Calculated properties

Within r2SCAN+rVV10//rev-vdW-DF2, the reaction H2* + Br* → HBr* + H* on Sc/Si-terminated ScSi(010) (axes c < a < b) (remark: not checked against measurements) is found to have a ΔE of reaction with adsorbates at infinite separation of 2.19 eV. Within TASK on r2SCAN geometries, cubic SrTiO3 (Pm-3m) containing 6.2×10²⁰ cm⁻³ substitutional W on Ti sites (3.7% site fraction) (periodic array of neutral dopants, at the undoped r2SCAN lattice, no spin-orbit coupling) (remark: the same calculation in HSE06 missed its lab check; the mass is rough, as the band is strongly mixed) is found to have an electron optical effective mass of 0.766 m_0 and a bare free-carrier plasmon energy of 1.50 eV. AlSb (F-43m) with Si on 6.25% of the Al sites (1.1×10²¹ cm⁻³) (periodic array of neutral dopants, at the undoped r2SCAN+rVV10 lattice, no spin-orbit coupling) was studied in r²SCAN (remark: not checked against measurements; its carriers are neither clearly free nor bound), where its calculated average energy of the dopant-induced band in the gap above E_v equals 1.44 eV, its calculated lowest energy of the dopant-induced band in the gap, referenced to the top of the valence band equals 0.99 eV, its calculated in-gap impurity band top (VBM = 0) equals 1.60 eV, its degree of filling of the impurity band in the forbidden gap equals 50 %, its Si character of the in-gap impurity band equals 18 % and its total projected weight of the in-gap impurity states on Si's neighbors equals 42 %. A platinum-for-magnesium substitution in Mg1 O1 (net spin 1 μB at charge -1 and 0 μB at charge -2) was studied in HSE06 (remark: such values missed their lab check), where its ΔE_rel at q = -1, initial geometry q = -2 equals 2.38 eV and its ΔE_rel at q = -2, initial geometry q = -1 equals 1.98 eV. Within PBE0-D3(BJ)//ωB97X-D3(BJ), the gas-phase protolysis Ru(acac)2(CO)2 + N2H4 → Ru(NH2NH)(acac)(CO)2 + Hacac (Hacac: acetylacetone (enol), acac: acetylacetonate) (remark: the same calculation in ωB97M-V missed its lab check on activation energies) is found to have an enthalpic barrier at 298 K from infinitely separated reactants along the singlet reaction path of 82.6 kJ/mol. Within optB88-vdW//rev-vdW-DF2, the reaction 5 Ti(N(CH3)2)2Cl2(g) + 3 SiCl4(g) + 6 H2(g) → Ti5Si3(s) + 10 CH3NCH2(g) + 22 HCl(g) (remark: this method missed its lab check, putting depositions too far uphill) is found to have a ZPE-uncorrected reaction energy (electronic energies only) of 35.28 eV, a reaction free energy at 200 °C with each gas at 1 bar of 21.27 eV, a reaction free energy at 300 °C with each gas at 1 bar of 18.71 eV and a reaction free energy at 400 °C with each gas at 1 bar of 16.15 eV. Within r2SCAN+rVV10, the band of the bend of CH bonded to two C and Ru (the 5th highest in wavenumber of 5 such; 3 modes per cell) at the reacting site after the step Ru(EtCp)2 → C14H17Ru* + H* (Ru(EtCp)2 dissociates at a C-H bond of an ethyl's CH3) on clean (111) surface of iridium (1.0 nm² cell) (remark: such values missed their lab check in r2SCAN+rVV10; the product may have lower forms) is found to have a minimum harmonic wavenumber among the band's modes of 805 cm-1 and a maximum harmonic wavenumber among the band's modes of 824 cm-1. Within r²SCAN, a Zn atom (bonded to 4 O at 1.89 to 2.20 Å) in amorphous gallium zinc oxide with an atomic Ga:Zn ratio of 1:2 (defect-free, quenched sample 5) (remark: such values missed their lab check; a learned potential made the glass) is found to have a ⁶⁷Zn quadrupolar coupling constant C_Q of 29.6 MHz and a quadrupolar asymmetry parameter η_Q of 0.12. gaseous ZrF4(NCMe) (name: (acetonitrile)tetrafluorozirconium) was studied in binary-encounter-Bethe (BEB) theory on G0W0 levels//ωB97X-D3(BJ) (remark: not checked against measurements), where its electron-impact total ionization cross section (TICS) at 15 eV equals 0.282 Å², its electron-impact total ionization cross section (TICS) at 20 eV equals 2.84 Å², its electron-impact total ionization cross section (TICS) at 30 eV equals 7.36 Å², its electron-impact total ionization cross section (TICS) at 50 eV equals 12.1 Å², its electron-impact total ionization cross section (TICS) at 70 eV equals 13.9 Å² and its electron-impact total ionization cross section (TICS) at 100 eV equals 14.6 Å². Within ωB97X-D3(BJ), the gas-phase silylation Ni(CH2CHCH2)Cp + Si2Cl6 → Ni(SiCl3)Cp + SiCl3CH2CHCH2 is found to have an entropy of activation at 298 K and 1 bar relative to the separated reactants on the triplet path of -169.4 J/(mol K) and a change in zero-point energy on going from the free reactants to the triplet transition state of 0.5 kJ/mol. Within rev-vdW-DF2, the band of the In-O stretch of O bonded to Al, Ga and In (mixed with the bend of OH bonded to Al and In; one mode per cell) at the reacting site before the step O-H* + O-AlMe2* → (O)2AlMe* + CH4 (earlier: AlMe3 monomer binds at O-H and loses Me as CH4) on InGaZnO4 (amorphous, surface OH: 6.9 nm⁻²) (1.2 nm² cell) (remark: such values missed their lab check in r2SCAN+rVV10; one small patch, and a learned potential made the glass; less sure, as it couples to atoms that were held) is found to have a harmonic frequency of 370 cm-1. the aqueous oxidation of the Ge-Si bond of Ge(SiH3)(OH)2-SiH3 (a cluster model of SiGe) by HO2⁻ (no further explicit waters, etchant at 1 mol/L, multistep oxidation) was studied in DLPNO-CCSD(T)/CBS//B3LYP-D4 plus ωB97M-V/SMD solvation (remark: this method missed its lab check; with so few waters the separated reactants lie too high, so the etchant seems too reactive), where its Gibbs free energy change at 25 °C from the separated reactants to transition state 1 (Si-O bond-forming step) equals 3.8 kJ/mol. The reaction Hf(HCOO)3* + F* + HCOOH(g) → Hf(HCOO)4* + HF(g) at the added Hf atom (originally bonded to 6 F) on HfF4(100) with one added HfF4 unit (1.52 nm² cell) was studied in ωB97M-V//r2SCAN+rVV10 (remark: not checked against measurements), where its reaction energy ΔE for taking up the ligand equals 0.23 eV. Within HSE06, a complex of a fluorine-for-oxygen substitution and a niobium-for-zirconium substitution in monoclinic ZrO2 (P21/c) (in its lowest form at each charge) (remark: not checked against measurements) is found to have a (+/0) thermodynamic transition level above the valence band edge of 4.13 eV, a pressure coefficient of ε(+1/0) − E_V of 17 meV/GPa and a pressure coefficient of E_C − ε(+1/0) of -21 meV/GPa. Hf on Al's site in wurtzite AlN (P63mc) (charge 0, spin 1/2, about Cs symmetry, nucleus: N with 3 Al at 1.87 to 1.90 Å and 1 Hf at 2.10 Å, 2.1 Å from the atom with the most spin) was studied in HSE06 (remark: rough, as it's sensitive to the k-mesh), where its isotropic ¹⁴N hfcc equals 4.53 MHz and its nitrogen-14 anisotropic hyperfine parameter (A∥ − a)/2 equals 1.32 MHz. Within r²SCAN, an O atom (bonded to 4 In; 3.03 Å from the defect) at interstitial H (charge +1; as a hydroxyl; nearest metals In at 2.6 Å, In at 2.6 Å, In at 2.6 Å, In at 2.8 Å and In at 3.4 Å) in amorphous indium zinc oxide with an atomic In:Zn ratio of 5:1 (remark: such values missed their lab check; a learned potential made the glass; the sign means little, as η is near 1) is found to have a C_Q (e²qQ/h) of ¹⁷O of 1.16 MHz and a quadrupolar asymmetry parameter η_Q of 0.95. A boron-on-nitrogen antisite in c-BN (net spin 2 μB at charge 0 and 1 μB at charge -1) was studied in DD-r2SCAN (remark: the spin is unsure; such values missed their lab check), where its vertical emission energy for radiative electron capture at charge state 0 equals 2.89 eV, its E_abs for electron photoemission to the conduction band from q = -1 (vertical) equals 4.52 eV, its vertical emission energy for recombination of a valence band hole with the defect in charge state -1 equals 2.16 eV and its E_abs for hole photoemission to the valence band from q = 0 (vertical) equals 3.79 eV. Within r²SCAN, a rhenium-for-gallium substitution in Ga1 P1 (net spin 0 μB at charge 0 and 1 μB at charge -1) (remark: such energies were too low in their lab check) is found to have a vertical emission energy for radiative electron capture at charge state 0 of 0.18 eV, an E_abs for electron photoemission to the conduction band from q = -1 (vertical) of 0.48 eV, a vertical emission energy for recombination of a valence band hole with the defect in charge state -1 of 1.37 eV and an E_abs for hole photoemission to the valence band from q = 0 (vertical) of 1.67 eV. Within r2SCAN+rVV10, one H atom on a free-standing h-BN sheet, one layer thick, with a 21.8° tilt boundary of pentagonal and heptagonal rings containing B–B bonds (the relaxed defect's two sides differ, and one is called the upper, at the transition state for passing through) is found to have a total magnetic moment of 1 μB. Within r²SCAN, a-SiOC with 9% C and no H, with a single Ni interstitial (charge 0, mean over cells' lowest sites) (remark: the glass is a bond-switching model) is found to have a net Bader charge of Ni of 0.20 e and a net spin moment of 0.0 μB. Within HSE06 on r2SCAN geometries, an O atom (bonded to 2 In and 1 Zn; 2.86 Å from the defect) at interstitial H (charge -1; as H on metal; nearest metals In at 1.9 Å, In at 2.0 Å, In at 3.0 Å, Zn at 3.5 Å and Zn at 3.6 Å) in amorphous phase of In-Ga-Zn-O with 2:1:3 cation stoichiometry (remark: such values missed their lab check; a learned potential made the glass; usually not the lowest form at this charge; includes a lasting rearrangement of the glass) is found to have a C_Q (e²qQ/h) of ¹⁷O of 4.60 MHz. Within ωB97M-V/SMD//B3LYP-D4, the intermediate in the aqueous oxidation of the Si-Si bond of SiH(SiH3)(OH)-SiH3 (a cluster model of silicon) by H2O2 with NH3 (3 further explicit waters, etchant at 1 mol/L, its parts already together, multistep oxidation; at this point: adduct) is found to have a Wiberg bond index of the Si–Si bond to the leaving group of 0.91, an IAO-derived charge of the silicon center of 0.71 e and an IAO charge on the leaving Si of 0.32 e. An O atom (neighbours Ga at 1.92 Å (which has 6 O), In at 2.03 Å (4 O), In at 2.20 Å (6 O); 3.03 Å from the defect) at an O vacancy (charge 0; the missing O was bonded to 1 In and 2 Ga; nearest metals In at 1.3 Å, Ga at 1.6 Å, In at 3.5 Å, Ga at 3.5 Å and Ga at 3.5 Å) in amorphous indium gallium oxide with an atomic In:Ga ratio of 1:1 (1 eV broadening, energy scale calibrated to ZnO's measured peak) was studied in r2SCAN with a full core hole (remark: such values missed their lab check; a learned potential made the glass; includes a lasting rearrangement of the glass), where its oxygen K-edge XAS onset (0.25 Mb cross-section threshold) equals 530.48 eV, its absorption-weighted mean photon energy ⟨E⟩ at the O K edge from 528 to 548 eV equals 538.42 eV, its position of the 1st of 4 absorption peaks at the O K edge equals 531.1 eV, its energy of the 2nd of 4 peaks in the O K-edge XANES equals 534.0 eV, its energy of the 3rd of 4 absorption maxima at the oxygen K edge equals 540.7 eV and its location of the 4th of 4 maxima in the O K-edge absorption cross-section equals 543.8 eV. Within transition-state theory on PBEsol, isolated Au(ads) on biaxially strained Ti(0001) (ε = −3%, compressive) (remark: not checked against measurements; the program warned about an electronic state; the clean slab's structure differs between functionals; only a scale, as the barrier is under 3 kT) is found to have a per-path rate constant for hopping in the lowest-barrier direction at 100 °C of 8.6e+10 s⁻¹, a per-path rate constant for hopping in the lowest-barrier direction at 250 °C of 1.9e+11 s⁻¹ and a per-path rate constant for hopping in the lowest-barrier direction at 400 °C of 3.1e+11 s⁻¹.